[rev-vdW-DF2] solid Rh2(C5HF6N2)4(MeCN)2 (C5HF6N2 has SMILES FC(F)(F)c1cc(C(F)(F)F)[n-]n1), molecular crystal, space group P-1, 1 formula unit per primitive cell: mean Rh–N bond distance = 2.066 Å, mean bridged Rh-Rh distance = 2.366 Å, smallest intermolecular F–H separation = 2.29 Å, smallest intermolecular F–C separation = 3.05 Å, intermolecular d_min(F···F) = 2.85 Å
[CCSD(T)//ωB97X-D3(BJ)] the gas-phase dissociative electron attachment e⁻ + SeHMe → SeMe⁻ + H (remark: not checked against measurements): thermodynamic threshold energy at 0 K = 1.45 eV
[HSE06 on r2SCAN geometries] amorphous In-Ga-Zn oxide (In:Ga:Zn = 3:1:1), Zn atom (bonded to 4 O at 1.90 to 2.04 Å), defect-free, quenched sample 1 (remark: such values missed their lab check; a learned potential made the glass): ⁶⁷Zn quadrupole coupling constant (C_Q) = 28.7 MHz
[r2SCAN+rVV10] one He atom on free-standing monolayer 1H-WS2 with two S vacancies, one in each face and as close as they can be, in the physisorbed state: total magnetic moment = 0.00 μ_B
[transition-state theory on ωB97M-V//r2SCAN+rVV10] H-covered Si(110), reaction Si3H8(g) + H* → SiH3* + Si2H6(g) (exchange with a surface group; the molecule's Si atom gives one of its own H atoms to the leaving group, and takes the surface's) at a surface Si atom, 1.25 nm² cell (remark: not checked against measurements): log10 of the rate coefficient in s⁻¹ for crossing the barrier out of the adsorbed state at 800 °C = 4.0, log10 of the rate coefficient in s⁻¹ for crossing the barrier out of the adsorbed state at 1000 °C = 5.3
[r2SCAN with a full core hole] amorphous oxide with a metal composition of In:Ga:Zn = 3:1:2, O atom (of a hydroxyl; neighbours Zn at 2.01 Å (which has 5 O), Zn at 2.04 Å (4 O), Zn at 2.08 Å (5 O); H at 1.007 Å; 1.01 Å from the defect) at interstitial H (charge +1; as a hydroxyl; nearest metals Zn at 2.3 Å, Zn at 2.3 Å, Zn at 2.5 Å, In at 2.6 Å and In at 2.7 Å), 1 eV broadening, energies calibrated against the measured ZnO peak (remark: such values missed their lab check; a learned potential made the glass): O K-edge absorption threshold (taken at a cross-section of 0.25 Mb) = 533.87 eV, O K-edge XAS centroid (528–548 eV) = 539.70 eV, energy of the sole O K-edge XANES peak = 539.5 eV
[HSE06 (partly with r2SCAN force constants) + T-matrix and Boltzmann transport] monoclinic HfO2 (P21/c), vacancy on O's site, threefold O site, charge +2, no free-carrier scattering, averaged over directions (remark: the same calculation in r2SCAN missed its lab check on dopants that give free carriers; the defect's scattering is probably a little low; the host's anharmonic force constants fit less well than usual; a lower structure may have been missed; this charge state may not be the stable one): defect density required to reduce the lattice thermal conductivity by 10% at room temperature = 4.7e+19 cm^-3, defect density required to reduce the lattice thermal conductivity by 50% at room temperature = 7.4e+20 cm^-3
[a collision-limit estimate on r2SCAN-D4//PBE0-D3(BJ)] gas-phase reaction Si(NMe2)3(SMe) → Si(NMe2)3 + SMe (remark: not checked against measurements): log10 of an upper bound on the high-pressure rate constant in s⁻¹ at 200 °C = -19.3, log10 of an upper bound on the high-pressure rate constant in s⁻¹ at 300 °C = -12.5, log10 of an upper bound on the high-pressure rate constant in s⁻¹ at 400 °C = -7.8
[r2SCAN] amorphous InGaZnO4 (cooled at 3 K/ps), O atom (bonded to 1 In, 1 Ga and 1 Zn; to 1 In, 1 Ga and 2 Zn without the defect; 3.38 Å from the defect) at an O vacancy holding one H (charge +1; as H on metal; the missing O was bonded to 2 Ga and 2 Zn; nearest metals Zn at 1.6 Å, Zn at 2.2 Å, Ga at 2.3 Å, Ga at 2.6 Å and Ga at 3.5 Å) (remark: such values missed their lab check; a learned potential made the glass): ¹⁷O quadrupole coupling constant (C_Q) = 3.41 MHz, asymmetry parameter η of the electric field gradient tensor = 0.16
[PBE0-D3(BJ)//ωB97X-D3(BJ)] gas-phase dissociative electron attachment e⁻ + SeCl(NHMe) → Se(NHMe) + Cl⁻ (remark: not checked against measurements): thermodynamic threshold energy at 0 K = -0.92 eV
[r2SCAN with HSE06 band edges] disilicon dinitride oxide (Si2ON2) (Cmc21, orthorhombic), F interstitial (F_i), atoms exchanged with reservoirs of the pure elements (remark: a lower state may be missing; not checked against measurements): energy of defect formation with the Fermi level at the gap centre = -2.00 eV, favoured charge state with the Fermi energy at the middle of the band gap = -1 e
[PBEsol ΔSCF on r2SCAN geometries] alpha-Al2O3 (R-3c), Cl on O's site next to Cl on O's site, charge 0, atom: O with 3 Al at 1.78 to 1.91 Å, 2.2 Å from the defect (remark: such values missed their lab check): O 1s BE shift vs. pristine crystal = -0.90 eV
[r2SCAN+rVV10] single O atom on hydroxylated monoclinic-phase ZrO2(-111) with a bridging OH density of 4.5 nm⁻², surface coverage 0.75 /nm² (remark: a bond of the surface opens): d_min(O_ads-Zr_surf) = 2.19 Å, minimum O_ads–O_surf bond length = 1.48 Å
[r2SCAN with HSE06 band edges] diamond-cubic germanium, substitutional Rh impurity (Rh_Ge) (remark: an unsure finite-size correction; spin-orbit coupling matters here, and is left out; less sure for a partly filled d or f shell; this method missed its lab check): E(1−/0) - E_VBM = 0.43 eV, E_CBM - E(1−/0) = 0.33 eV
[rev-vdW-DF2//r2SCAN+rVV10] TiN(111) capped with a complete F layer in place of the next N layer, reaction Mo(CO)6 → Mo(CO)5* + CO, in-plane cell area 0.93 nm² (remark: not checked against measurements): reaction energy to the adsorbed products, relative to the separated reactants = 0.93 eV, energy of the separated products relative to the separated reactants = 1.09 eV, product desorption energy = 0.16 eV
[LAK on r2SCAN geometries] In-Zn-O in the amorphous phase (In:Zn at. ratio 1:1), Zn atom (bonded to 4 O; 2.62 Å from the defect) (the higher in coupling of 2 such) at interstitial H (charge +1; as a hydroxyl; nearest metals Zn at 2.5 Å, Zn at 2.6 Å, Zn at 2.6 Å, Zn at 2.7 Å and Zn at 2.7 Å) (remark: such values missed their lab check; a learned potential made the glass; the structure isn't a minimum in HSE06; includes a lasting rearrangement of the glass): ⁶⁷Zn quadrupole coupling constant (C_Q) = 24.0 MHz